First-principles data

At the RPBE level, adsorbed S atom on the bare (110) surface of tungsten (at an adsorbate coverage of 0.88 per square nanometre) shows a length of the shortest adsorbate-to-surface S-W bond of 2.42 Å.